DFT (PBEsol) run on monoclinic InAlGa₂As₂Sb₂ in #6 finished: shear modulus (Hill average) = 29.62 GPa, Young's modulus (Hill average) = 75.47 GPa, highest zone-centre vibration of the computed cell = 335.8 cm⁻¹, energy of mixing from InGa3As2Sb2 and InAl3As2Sb2 in the Pm structure = 2.365 meV/atom, Poisson's ratio (Hill average) = 0.274, Vickers hardness (empirical estimate) = 4.473 GPa
r2SCAN meta-GGA run on CoSnCl5F in P1 finished: shear modulus (Hill average) = 21.34 GPa, Young's modulus (Hill average) = 52.98 GPa, highest zone-centre vibration of the computed cell = 410.6 cm⁻¹, largest spin moment on one atom = 2.611 μB, energy of mixing from CoSnF6 and CoSnCl6 in the R-3 structure = 37.19 meV/atom, Poisson's ratio (Hill average) = 0.241
DFT (PBEsol) run on Ag2ZnSiSe4 in Pmn21 finished: shear modulus (Hill average) = 18.19 GPa, Young's modulus (Hill average) = 49.45 GPa, highest zone-centre vibration of the computed cell = 419.1 cm⁻¹, Poisson's ratio (Hill average) = 0.359, longitudinal speed of sound in a polycrystal = 3.869 km/s, transverse speed of sound in a polycrystal = 1.813 km/s
Stillinger-Weber (force field) run on Cd4ZnSeTe4 in I-4m2 finished: shear modulus (Hill average) = 21.50 GPa, Young's modulus (Hill average) = 55.91 GPa, elastic constant C11 = 79.61 GPa, elastic constant C12 = 26.53 GPa, elastic constant C13 = 34.64 GPa, elastic constant C33 = 68.68 GPa
MACE-MPA-0 (machine-learned potential) run on Mg2NbZn3 in P4/mmm (remark: doubtful: it relaxed to a cell whose proportions differ from the given one's by over 8%) finished: shear modulus (Hill average) = 31.36 GPa, Young's modulus (Hill average) = 81.80 GPa, elastic constant C11 = 121.1 GPa, elastic constant C12 = 41.16 GPa, elastic constant C13 = 56.71 GPa, elastic constant C33 = 81.17 GPa
PET-OMAD-S (machine-learned potential) run on tetragonal Sr₂RhAg in #123 finished: shear modulus (Hill average) = 19.74 GPa, Young's modulus (Hill average) = 51.40 GPa, elastic constant C11 = 62.17 GPa, elastic constant C12 = 36.12 GPa, elastic constant C13 = 30.94 GPa, elastic constant C33 = 68.90 GPa
vdW-DF2 run on rhombohedral Ca₂HgI₄ in #166 finished: shear modulus (Hill average) = 5.79 GPa, Young's modulus (Hill average) = 14.66 GPa, elastic constant C11 = 25.32 GPa, elastic constant C12 = 6.72 GPa, elastic constant C13 = 5.45 GPa
PET-OMat-S (machine-learned potential) run on monoclinic FeCoSn₂Si₂ in #5 finished: shear modulus (Hill average) = 64.67 GPa, Young's modulus (Hill average) = 165.2 GPa, highest zone-centre vibration of the computed cell = 298.2 cm⁻¹, Poisson's ratio (Hill average) = 0.278, longitudinal speed of sound in a polycrystal = 5.351 km/s, transverse speed of sound in a polycrystal = 2.969 km/s
Stillinger-Weber (force field) run on Zn6S2SeTe3 in P3m1 finished: shear modulus (Hill average) = 34.94 GPa, Young's modulus (Hill average) = 92.69 GPa, elastic constant C11 = 161.4 GPa, elastic constant C12 = 77.72 GPa, elastic constant C13 = 54.86 GPa, elastic constant C33 = 119.3 GPa
PET-OMAD-S (machine-learned potential) run on tetragonal BaLaIr₂Ge₂ in #99 finished: shear modulus (Hill average) = 38.97 GPa, Young's modulus (Hill average) = 96.89 GPa, elastic constant C11 = 151.5 GPa, elastic constant C12 = 43.59 GPa, elastic constant C13 = 38.88 GPa, elastic constant C33 = 66.73 GPa
PET-OMat-S (machine-learned potential) run on monoclinic Ba₄SbI₂Cl₃ in #8 finished: shear modulus (Hill average) = 5.95 GPa, Young's modulus (Hill average) = 15.53 GPa, highest zone-centre vibration of the computed cell = 146.0 cm⁻¹, Poisson's ratio (Hill average) = 0.306, longitudinal speed of sound in a polycrystal = 2.381 km/s, transverse speed of sound in a polycrystal = 1.259 km/s
PET-OMAD-S+D3(BJ) (machine-learned potential) run on cubic Ba₆ZrSe₂S₆ in #225 finished: shear modulus (Hill average) = 23.94 GPa, Young's modulus (Hill average) = 60.64 GPa, elastic constant C11 = 101.1 GPa, elastic constant C12 = 14.46 GPa, elastic constant C44 = 15.73 GPa, highest zone-centre vibration of the computed cell = 278.4 cm⁻¹
DFT (PBEsol) run on rhombohedral TlAlPAs in #160 finished: shear modulus (Hill average) = 31.71 GPa, Young's modulus (Hill average) = 81.43 GPa, elastic constant C11 = 113.0 GPa, elastic constant C12 = 42.46 GPa, elastic constant C13 = 34.04 GPa, elastic constant C33 = 118.7 GPa
Stillinger-Weber (force field) run on tetragonal Zn₄S₃Te in #121 finished: shear modulus (Hill average) = 34.66 GPa, Young's modulus (Hill average) = 91.50 GPa, elastic constant C11 = 120.3 GPa, elastic constant C12 = 66.83 GPa, elastic constant C13 = 67.15 GPa, elastic constant C33 = 119.2 GPa
MACE-MPA-0 (machine-learned potential) run on tetragonal Ti₄GaSi in #97 finished: shear modulus (Hill average) = 55.67 GPa, Young's modulus (Hill average) = 147.8 GPa, elastic constant C11 = 213.3 GPa, elastic constant C12 = 133.5 GPa, elastic constant C13 = 99.70 GPa, elastic constant C33 = 202.2 GPa
PET-OMat-S (machine-learned potential) run on Ta10NiIr in P-1 finished: shear modulus (Hill average) = 64.27 GPa, Young's modulus (Hill average) = 174.7 GPa, highest zone-centre vibration of the computed cell = 185.0 cm⁻¹, Poisson's ratio (Hill average) = 0.359, longitudinal speed of sound in a polycrystal = 4.219 km/s, transverse speed of sound in a polycrystal = 1.976 km/s